Ga2O3 (Cc)
functional: DFT-r2SCAN
electronic permittivity by r2SCAN: 3.12
experiment: Ga2O3 (C2/m): electronic permittivity = 3.7 (from n squared)

LaMoN3 (#40)
functional: DFT-r2SCAN
electronic permittivity by r2SCAN: 9.26

calcio-olivine (Ca2SiO4)
functional: DFT-r2SCAN
electronic permittivity by r2SCAN: 2.82

Ca5Zr3Ge6SiTeO28 (#1)
functional: DFT-r2SCAN
electronic permittivity by r2SCAN: 4.05